DFT results

Within DFT (PBEsol), Mn2Ru5Co in P3m1, #156 is found to have a magnetic moment per atom of 0.07 Bohr magnetons per atom.